Task: estimate the ωB97M-V//ωB97X-D3(BJ) result for the reaction SrI(g) → Sr(g) + I(g) (remark: not checked against measurements; the neutral has a lower form).
Answer: BDE at 0 K 2.70 eV

Q: What does r2SCAN + Boltzmann transport with a constant mean free path give for ε-NNi3 (crystal structure from r2SCAN) (remark: not checked against measurements)?
A: The orbital contribution to the transverse MR ratio (3-axis avg., B·λ = 100 T·nm) is 0.84 %, the orbital contribution to the transverse MR ratio (3-axis avg., B·λ = 1000 T·nm) is 24 %, the relative resistivity change from orbital motion in a longitudinal magnetic field, averaged over three axes at Bℓ = 100 T nm is 0.31 % and the relative resistivity change from orbital motion in a longitudinal magnetic field, averaged over three axes at Bℓ = 1000 T nm is 8.1 %.

Task: estimate the r²SCAN result for wurtzite GaN containing 16.7 at.% scandium relative to total cations ((0001) growth plane, +2% biaxial strain, disorder represented by a single quasi-random Ga40Sc8N48 supercell) (remark: not checked against measurements).
Answer: square of the thickness-mode electromechanical coupling factor kt 7.8 %

Task: estimate the r2SCAN+rVV10//rev-vdW-DF2 result for CH3CHCH on Ru(10-15) (remark: the same calculation in rev-vdW-DF2 missed its lab check).
Answer: formation energy w.r.t. CH4(g) + H2(g) 1.75 eV

Q: What does rev-vdW-DF2 give for the reaction Mo((CH3)3CN)(NH2)* → Mo(NH2)* + (CH3)3CN* on Mo/N-terminated β-Mo2N(001) (remark: this method puts whole depositions too far uphill; the program warned about an electronic state)?
A: The ΔE_rxn (species adsorbed separately) is 1.04 eV.

Q: What does HSE06 on r2SCAN+rVV10 geometries give for a 180° ferroelectric domain wall lying in the (11-20) plane of wurtzite ZnSe (IDB in the armchair configuration) (remark: not checked against measurements)?
A: The domain wall formation energy per unit area is 144.6 mJ/m² and the domain-wall migration barrier per unit area is 120.0 mJ/m².

Q: What does r2SCAN+rVV10 give for 4H-SiC(0001), with one H on each top Si atom, after adsorbing 2.0 H per nm² (0.98 nm² cell) (remark: a rebuilt layer, which a real surface needn't reach; from a provisional projection; on the hexagonally stacked one of this polytype's two terraces)?
A: The mean ICOHP of the intact C–Si back bonds before modification, for surface C bonded to 1 H of the added atoms is -7.02 eV and the mean ICOHP of the intact C–Si back bonds after modification, for surface C bonded to 1 added H is -6.90 eV.

Q: What does PBEsol ΔSCF on HSE06 geometries give for an O atom (bonded to 2 Al at 1.75 to 2.05 Å and 1 Zr at 2.00 Å; 2.5 Å from the defect's centre; 0.5 Å into the amorphous Al2O3 from the interface) at an O vacancy (charge 0; 0.6 Å into the amorphous ZrO2 from the interface) in a stack of all-amorphous ZrO2-on-Al2O3 stack (remark: atoms' shifts narrowly missed their lab check; one small model of the interface; includes this model's interface dipole)?
A: The O 1s binding energy shift relative to the average inside the defect-free amorphous ZrO2 is 0.85 eV, the O 1s core-level shift in the initial-state approximation, relative to the average for atoms inside the amorphous ZrO2 in the absence of the defect is 0.44 eV and the final-state contribution to the O 1s core-level shift relative to the mean line inside defect-free amorphous ZrO2 is 0.41 eV.